Calculated properties

According to HSE06 ΔSCF on r2SCAN+rVV10 geometries, a surface O atom (bonded to H and 2 Al; donating an H bond to O; 2.5 Å below the adsorbate-free surface's top heavy atom) beside reacted CF3COOH (split into C2F3O2 (on Al) and H (on O)) on amorphous Al<sub>2</sub>O<sub>3</sub> bearing 7.2 OH groups per square nanometer (coverage 0.90 × 10¹⁴ cm⁻²) (remark: its lab check passed, but had no case like this; one small patch, and a learned potential made the glass; the surface is metastable, as it has a lower form; other products may be lower) has an O 1s binding energy (referenced to the vacuum level of the adsorbate-free surface, calibrated to one measured line) of 538.14 eV and an O 1s core-level shift with respect to the substrate line of 2.15 eV. According to r2SCAN + T-matrix and Boltzmann transport, Al on Ge's site in zinc-blende GeSi (space group F-43m) (ordered model, charge -1, no free-carrier scattering) (remark: this method missed its lab check on dopants that give free carriers; the real, disordered material conducts heat much less well) has a lattice thermal conductivity at 300 K for a defect concentration of 1 × 10¹⁷ cm⁻³ of 128 W/m-K, a lattice component of the thermal conductivity at 300 K with 1 × 10¹⁸ defects per cm³ of 127 W/m-K, a κ<sub>lat</sub>(300 K) at a defect concentration of 1×10¹⁹ cm⁻³ of 121 W/m-K, a lattice thermal conductivity at 300 K for a defect concentration of 1 × 10²⁰ cm⁻³ of 86.3 W/m-K and a lattice thermal conductivity at 300 K for a defect concentration of 1 × 10²¹ cm⁻³ of 34.5 W/m-K. At the r2SCAN+rVV10 on rescaled rev-vdW-DF2 geometries level, Sc in place of one Ir atom 2.2 Å below the Ir(111) surface (remark: the same calculation in rev-vdW-DF2 missed its lab check on pure metals) shows a substitutional formation energy E<sub>form</sub> (Sc supplied by solid scandium, Ir removed to solid iridium) of -2.96 eV and a ΔE<sub>seg</sub> (this site minus the equivalent site at 4.4 Å depth) of -0.73 eV. At the r2SCAN+rVV10//rev-vdW-DF2 level, Si-terminated CoSi<sub>2</sub>(111) slab with adsorbed cyclo[CCHCHCHCH] (remark: the same calculation in rev-vdW-DF2 missed its lab check) shows an E<sub>f</sub> (vs. CH<sub>4</sub>(g), H<sub>2</sub>(g)) of 6.26 eV. According to r2SCAN+rVV10, HNEt2 adsorbed on β-Si3N4(0001) with 6.0 NH2 and 6.0 NH per nm² (undissociated, 0.67 molecules/nm²) has a N-H(surf)···N hydrogen bond length (shortest, H···N) of 2.09 Å. At the r²SCAN level, an In atom (bonded to 6 O; 2.78 Å from the defect) at interstitial H (charge -1; as a hydroxyl; nearest metals In at 2.8 Å, In at 2.8 Å, In at 2.9 Å, In at 3.0 Å and In at 3.1 Å) in amorphous In-Ga-Zn oxide (In:Ga:Zn = 2:1:1) (remark: not checked against measurements; a learned potential made the glass; it may ionize in a larger cell; metals trap two of the electrons, and in HSE06 such forms are almost never as stable as charge +1; includes a lasting rearrangement of the glass; without the cell's charged background, about 0.2 eV higher per unit of positive charge; with the core hole its sign may differ) shows an In 1s BE shift (initial state only) vs. mean In BE of the defect-free film of 0.16 eV and an initial-state chemical shift of the In 1s XPS binding energy from the same atom's defect-free value of -0.33 eV. At the CCSD(T)//ωB97X-D3(BJ) level, ion-pair production in the gas phase (e + AlFCl2 → AlCl2⁺ + F⁻ + e) (remark: not checked against measurements) shows a thermochemical threshold at 0 K of 11.14 eV. According to LDA + Kubo-Greenwood on PBEsol geometries, Al randomly substituted for Ta in tantalum nitride (TaN) (space group Fm-3m) (c = 2.9/100 per lattice site, or 6% relative to Ta sites only, static ions, directional average) (remark: not checked against measurements; unreliable and perhaps mostly an artifact, as the method gives even the perfect crystal a sizable resistivity; the perfect host distorts too; part may come from the host's own distortion) has a residual resistivity ρ<sub>0</sub> of 41.3 μΩ-cm and a ρ<sub>res</sub>/c (c = defect concentration) of 14 μΩ cm per % of sites. According to r2SCAN with HSE06 band edges, W at an interstitial site in rutile (titanium dioxide) (remark: a lower state may be missing; the guest may have taken a host atom's site) has a ZPL (h⁺ capture at q = +4) of 2.41 eV, a relaxation energy for hole capture in charge state +4 of 0.63 eV, an avg. phonon energy (h⁺ capture at q = +4) of 72 meV, a lower limit of the Huang-Rhys parameter for hole capture at q = +4 of 8.7, a classical barrier height E<sub>b</sub> for nonradiative h⁺ capture at q = +4 of 1.27 eV and a luminescence band width at 300 K for capture of a hole by the defect with charge +4 of 0.53 eV. According to LAK on r2SCAN geometries, a Zn atom (bonded to 5 O; to 6 O without the defect; 2.55 Å from the defect) at an O vacancy holding one H (charge -1; as H on metal; the missing O was bonded to 4 In; nearest metals Ga at 1.7 Å, In at 1.7 Å, In at 1.8 Å, In at 3.2 Å and Zn at 3.6 Å) in amorphous oxide with a metal composition of In:Ga:Zn = 4:1:1 (remark: such values missed their lab check; a learned potential made the glass; it may ionize in a larger cell; metals trap two of the electrons, and in HSE06 such forms are almost never as stable as charge +1) has a nuclear quadrupole coupling constant C_Q of ⁶⁷Zn of 18.4 MHz. At the LAK on r2SCAN geometries level, an In atom (bonded to 6 O; 3.66 Å from the defect) at an O vacancy holding one H (charge -1; as H on metal; the missing O was bonded to 3 In and 1 Ga; nearest metals Ga at 1.9 Å, In at 2.6 Å, In at 2.7 Å, In at 3.1 Å and Ga at 3.2 Å) in InGaZnO<sub>4</sub> in a low-density amorphous state at 5.53 g/cm³ (remark: such values missed their lab check, which had only other elements; a learned potential made the glass; metals trap two of the electrons, and in HSE06 such forms are almost never as stable as charge +1; includes a lasting rearrangement of the glass) shows a ¹¹⁵In nuclear quadrupole coupling constant (C_Q) of 244 MHz. According to r2SCAN+rVV10, CH<sub>2</sub>F<sub>2</sub> on clean TiN(100) (undissociated, 0.86 molecules/nm²) (remark: the program warned about an electronic state) has a d<sub>min</sub>(F_ads-Ti_surf) of 2.54 Å, a maximum change in C–F bond length upon adsorption of 0.013 Å and a maximum change in C–H bond length upon adsorption of -0.003 Å. According to rev-vdW-DF2, the reaction Ni(CH2CHCH2)Cp(g) + 2/3 Si3H8(g) → NiSi2(s) + 4 C2H2(g) + 11/3 H2(g) (remark: this method missed its lab check, putting depositions too far uphill) has an electronic energy change of the reaction, ΔE of 6.66 eV, a reaction free energy ΔG(T = 200 °C, p<sub>i</sub> = 1 bar for each gas) of 2.20 eV, a reaction free energy ΔG(T = 300 °C, p<sub>i</sub> = 1 bar for each gas) of 1.40 eV and a reaction free energy ΔG(T = 400 °C, p<sub>i</sub> = 1 bar for each gas) of 0.59 eV. According to HSE06-D3(BJ)//r2SCAN+rVV10, the reaction O-H* + O-Hf(OH)3* → (O)2Hf(OH)2* + H2O (condensation; following O-H* + HfCl4 → O-HfCl3* + HCl and then O-HfCl3* + H2O → O-HfCl2(OH)* + HCl and then O-HfCl2(OH)* + H2O → O-HfCl(OH)2* + HCl and then O-HfCl(OH)2* + H2O → O-Hf(OH)3* + HCl; the grafted Hf is bonded to one O and one OH of the surface) on amorphous SiO<sub>2</sub> with 4.1 OH groups per square nanometer (slab model with a 1.45 nm² lateral cell) (remark: not checked against measurements; may be largely strain; one patch of a glass that a learned potential made) has a ΔE‡ of 0.48 eV, a backward barrier from the adsorbed products of 0.46 eV and an overall energy barrier including desorption (largest rise from any state to a later one) of 0.48 eV. According to PBE0-D3(BJ), the gas-phase reaction InMe2(NH2) → InMe(NH2) + Me (remark: not checked against measurements) has a bond dissociation enthalpy at 298 K of 259.0 kJ mol⁻¹ and a ΔrS(298 K, 1 bar) of 158 J/(mol K). According to B2GP-PLYP-D3(BJ)//ωB97X-D3(BJ), the gas-phase dissociation Zr(NH2)3(NMe2) → Zr(NH2)3 + NMe2 (remark: not checked against measurements) has a bond cleavage energy at 0 K of 3.83 eV.